First-principles data

formula	space group	case	method	remark	result	experiment
LaIrSn	P6̄2m	-	optB86b-vdW	-	density of states within about 0.2 eV of the Fermi level 0.659 states/eV per atom	-
NiAu₂	I4/mmm	platinum at the gold position, 1 of 18 replaced	PBEsol	-	density of states within about 0.4 eV of the Fermi level 1.271 states/eV per atom; largest spin moment on one atom 0.096 μB	-
MnB₄	Pnnm	(0 1 0)-oriented surface, 16.0 Å thick film	r2SCAN	doubtful	work function 5.74 eV	-
MnWO4	Cmcm	neutral O interstitial, 36-atom cell, from the pure elements	HSE06	not the ground state	formation energy 0.67 eV	-
La₂Pd₆Al	R3̄m	-	r2SCAN-L	doubtful: it includes the strain energy of another functional's geometry	formation energy -0.86 eV per atom	-
ScZrSi	P4/nmm	(1 0 0)-oriented surface, 12.0 Å thick film	r2SCAN+rVV10	-	work function 3.52 eV	-
BaAuZnIn	R3m	-	PBEsol	without LO-TO splitting	highest zone-center phonon 165 cm⁻¹	-
Ca₄MnCu₅Ni₂As₈	I4̄2m	-	r2SCAN	-	volume 17.5 Å³ per atom	-
HfVGe	P4/nmm	(1 0 0)-oriented surface, 7.3 Å thick film	HSE06	doubtful: it includes the strain energy of another functional's geometry	surface energy 2.66 J/m²	-
Mg₂SnZnO₄	Pmm2	gold at the zinc position, 1 of 4 replaced	mBEEF	-	net spin moment of the cell 1 μB; largest spin moment on one atom 0.249 μB	-
Ni₂CuIn	I4̄m2	neutral indium vacancy, cell size N_atoms = 32	r2SCAN+rVV10	doubtful: the average over energy may be far from the value at the Fermi level itself, and can even change the other way	density of states within about 0.4 eV of the Fermi level 0.885 states/eV per atom	-
MgHf4S8	C2/m	neutral Hf vacancy (site 2 of 2), 26-atom cell, from the pure elements	AM05	doubtful: it includes the strain energy of another functional's geometry	formation energy 3.63 eV	-
Mo₃SeS₃Te₂	Cm	-	rVV10	-	volume 21.3 Å³ per atom	-
FeIrGa	P-62m	(10-10) surface, 16.4 Å film	PBEsol	-	surface energy 2.13 J/m²	-
CrIrGa₂	Fm3̄m	aluminum at the gallium position, 1 of 16 replaced	PET-OMat-S (machine-learned potential)	-	substitution energy -0.65 eV	-
ordered Hf₀.₅Ti₀.₅Ni	R3̄m	-	MGGAC	-	calculated band gap 0.00 eV	-
ErSeI	Pmmn	ultrathin sheet, layer count 2	HSE06+D3(BJ)	not the ground state	magnetic moment 1.00 μB per atom	-
HfSnS3Se	Imm2	(110) surface, 5.2 Å film	PBEsol	-	electron affinity 4.91 eV	-
YPt2Si	Pnma	(100) surface, 3.6 Å film	r2SCAN+SOC	-	surface energy 1.72 J/m²	-
V₅Si₃	I4/mcm	(1 0 1)-oriented surface, 8.4 Å thick film	r2SCAN	-	calculated band gap 0.00 eV	bulk V5Si3 (I4/mcm): band gap 0 eV (metallic, no gap)
Sc₂ZrIn	I4/mmm	(1 0 0)-oriented surface, 6.6 Å thick film	BEEF-vdW	-	density of states within about 0.2 eV of the Fermi level 1.881 states/eV per atom	-
ScZrRuAg	P4mm	(1 1 0)-oriented surface, 6.7 Å thick film	r2SCAN	-	mean distance to the nearest neighbour 2.747 Å; distance between the film's outermost nuclei 4.684 Å; shortest distance between two atoms 2.601 Å	-
Pb₆S₂SeTe₃	C2/m	(0 1 0)-oriented surface, 19.7 Å thick film	r2SCAN	-	surface energy 0.37 J/m²	-
TiAlCu₆	Pmm2	-	EAM (force field)	doubtful: it relaxed to a cell whose proportions differ from the given one's by over 8%	volume 13.4 Å³ per atom	-
SrInP	Pnma	(1 0 0)-oriented surface, 3.7 Å thick film	PBEsol	-	electron affinity 3.24 eV	-
LaVO₄	P2₁/c	phosphorus at the oxygen position (site 2 of 4), 1 of 16 replaced	r2SCAN	-	substitution energy 6.39 eV	-
YTa2N4	Cmcm	As substituting for N (next to 3 Ta and 2 Y), 1 in 24	OFR2	doubtful: it includes the strain energy of another functional's geometry	substitution energy 4.90 eV	-
LuHOS	P2₁/m	-	PBEsol	-	volume 14.2 Å³ per atom	-
Ni5Cu3In4	P2/m	Ge substituting for In (next to 3 Cu and 7 Ni), 1 in 8	r2SCAN+rVV10	-	density of states within about 0.4 eV of the Fermi level 0.482 states/eV per atom	-
ordered MgBr₀.₅I₁.₅	Pm	neutral iodine vacancy (site 1 of 3), cell size N_atoms = 24	SCAN+rVV10	-	net spin moment of the cell 0.999 μB; largest spin moment on one atom 0.042 μB	-
α-B	-	substitutional selenium impurity (7-fold site), 1 of 48 replaced	HSE06	-	calculated widest gap near the Fermi level 0.894 eV; calculated gap between filled and empty levels 0.000 eV	undoped B (phase not stated): band gap 1.45 eV
CoNi₂Al₂	-	(001)-cut slab, thickness ≈ 7 Å, indices referred to the ordered cell, Ag substituted for the outermost Ni	TASK	-	density of states within about 0.2 eV of the Fermi level 0.277 states/eV per atom; spin polarisation near the Fermi level 32.37 %; largest spin moment on one atom 0.498 μB	-